First-principles data

When rock-salt MgO is calculated with optB88-vdW, the formation enthalpy is -3.10 eV per atom. In experiments on it, the formation enthalpy is -601.7 kJ/mol, or -3.1181 eV/atom (298 K, coarse-crystalline).
When Zr3Ag in Pm-3m is calculated with r2SCAN (remark: without LO-TO splitting), the highest-frequency Γ mode without LO–TO splitting is 190 cm^-1.
We ran Stillinger-Weber (force field) on Hg$_{2}$ZnTe$_{3}$ (mercury zinc telluride) in I$\bar{4}$m2, tetragonal and found that its atomic volume is 31.8 Å³ per atom.
When Cd2 O8 S1 Se1 in #38 (biaxially strained by -1.6% in the (001) plane) is calculated with CHGNet 0.3.0+D3(BJ) (machine-learned potential), the E(ε) − E(0) is 2.314 meV/atom and the average in-plane normal stress (+ tensile, − compressive) is -1.647 GPa.
We ran PBEsol on HfMoTi2O8 in Cmm2 and found that its atomic volume is 11.1 Å³ per atom.
When ScBN$_{2}$ in C2/m, monoclinic is calculated with SevenNet-l3i5 (machine-learned potential), the lowest optical-branch frequency at the BZ center (negative for an imaginary mode) is -393.5 cm^-1.
We ran PET-OMat-S (machine-learned potential) on InGaAlP$_{3}$ (indium gallium aluminum phosphide) in P6$_{3}$mc, hexagonal and found that its formation enthalpy is -0.39 eV per atom.
When PdNi$_{7}$Ge$_{7}$Si in Pm, monoclinic (+1.6% equibiaxial strain in (001)) is calculated with SevenNet-l3i5 (machine-learned potential), the E(ε) − E(0) is 2.688 meV/atom and the average in-plane normal stress (+ tensile, − compressive) is 1.946 GPa.
We ran PBEsol on As2 Nb1 P2 W1 in #8 (uniaxially strained by +1.5% along [001]) and found that its DOS within ~0.2 eV of E$_{F}$ is 0.425 states/eV per atom, its E(ε) − E(0) is 2.377 meV/atom and its uniaxial normal stress (compression negative) is 3.273 GPa.
When GaAlP2 in P3m1 (+1.5% uniaxial strain along [11-20], other dimensions held) is calculated with MS2, the CBM effective mass is 0.40 m0.
We ran PBE on Co20Ga3C6 in Fm-3m and found that its formation enthalpy is 0.04 eV per atom.
We ran r2SCAN on HfTiN$_{2}$ (hafnium titanium nitride) in P$\bar{6}$m2, hexagonal (remark: doubtful) and found that its average electron speed at the Fermi level is 4.120 10⁵ m/s.
We ran GFN1-xTB (tight binding) on W2S3Se in P3m1 (at 1.5 GPa) and found that its atomic volume is 17.0 Å³ per atom.
We ran LDA on the Pt-Cu-Sn compound PtCuSn$_{2}$ in P$\bar{3}$m1, trigonal and found that its formation enthalpy is -0.36 eV per atom.
When nitratine (NaNO$_{3}$) (+0.75% equibiaxial strain in (11$\bar{2}$0)) is calculated with PBE, the ε$_{⊥}$ (normal to the (11$\bar{2}$0) plane) is -0.474 %.
When orthorhombic Ba2SiO4 in Pnma (+0.75% biaxial strain in the (010) plane) is calculated with PBEsol, the computed minimum direct band gap is 4.855 eV.
When VW$_{7}$N$_{8}$ (vanadium tungsten nitride) in P3m1, trigonal (uniaxially strained by +0.75% along [0001]) is calculated with PBEsol, the DOS within ~0.4 eV of E$_{F}$ is 0.430 states/eV per atom, the E(ε) − E(0) is 1.105 meV/atom and the uniaxial normal stress (compression negative) is 4.652 GPa.
When antifluorite Li$_{2}$Te (under an applied pressure of 1 GPa) is calculated with RPBE, the hole conductivity effective mass (directional harmonic mean) is 0.482 m0.
When ScPt3 in Pm-3m (on the lattice of GdPt3) is calculated with PBEsol, the stiffness matrix element C44 is 84.65 GPa, the Hill-averaged Poisson ratio is 0.274, the longitudinal acoustic velocity (polycrystalline average) is 3.876 km s⁻¹, the shear sound speed (polycrystalline) is 2.164 km s⁻¹ and the Θ$_{D}$ (elastic) is 279.1 K.
When Fe$_{2}$OSe in P4/mmm, tetragonal is calculated with rVV10 (remark: not the ground state), the formation enthalpy is -0.46 eV per atom.
When SiGe$_{3}$C$_{4}$ in P$\bar{4}$3m, cubic ((111)-plane biaxial strain: +3%, cell clamped out of plane) is calculated with MACE-MPA-0 (machine-learned potential), the E(ε) − E(0) is 28.39 meV/atom and the average in-plane normal stress (+ tensile, − compressive) is 12.12 GPa.
We ran SevenNet-l3i5+D3(BJ) (machine-learned potential) on MoSSe in P$\bar{6}$m2, hexagonal (uniaxially strained by +1% along [0001]) and found that its lowest optical-branch frequency at the BZ center (negative for an imaginary mode) is 14.90 cm^-1.
When BaHgO$_{2}$ (barium mercury oxide) in R$\bar{3}$m, rhombohedral is calculated with HSE06@PBE, the computed VBM–CBM gap is 3.82 eV.
We ran MACE-MPA-0 (machine-learned potential) on KLiTa$_{2}$S$_{6}$ (potassium lithium tantalum sulfide) in R3, rhombohedral and found that its lowest optical-branch frequency at the BZ center (negative for an imaginary mode) is -25.99 cm^-1.
We ran r2SCAN on LaCuCoGe$_{2}$ (lanthanum copper cobalt germanide) in I$\bar{4}$m2, tetragonal (remark: doubtful: it includes the strain energy of another functional's geometry) and found that its formation enthalpy is -0.55 eV per atom.
We ran rVV10 on CuAuO$_{2}$ (copper gold oxide) in R$\bar{3}$m, rhombohedral and found that its computed VBM–CBM gap is 0.00 eV.
When Zn$_{2}$PbO$_{4}$ (zinc lead oxide) in Fd$\bar{3}$m, cubic is calculated with mBJ, the hole conductivity effective mass (directional harmonic mean) is 2.236 m0.
When Mo$_{3}$W$_{5}$N$_{8}$ (molybdenum tungsten nitride) in C2/m, monoclinic (uniaxially strained by +2.4% along [001]) is calculated with PBE, the a is 9.838 Å, the b-axis length is 5.678 Å, the unit-cell edge length c is 5.905 Å, the calculated density is 13.28 g/cm3, the mean distance to the closest neighbouring atom is 2.199 Å and the shortest N–X distance (X in the first shell) is 2.193 Å.
When Na2TaBiO6 in Fm-3m (at 12 GPa) is calculated with PBEsol (remark: doubtful), the computed minimum direct band gap is 1.750 eV.
When MoCSi in I4mm is calculated with PET-MAD-S 1.6 (machine-learned potential) (remark: doubtful: the cell is unstable against strain in DFT), the compression modulus is 216 GPa.
When Na$_{14}$Mn$_{2}$O$_{9}$ (sodium manganese oxide) in P$\bar{3}$, trigonal is calculated with PBE+U, the total magnetic moment per atom is 0.40 Bohr magnetons per atom.
When Si in Pm$\bar{3}$m, cubic (under an applied pressure of 10 GPa) is calculated with PBEsol, the stiffness matrix element C44 is 0.79 GPa.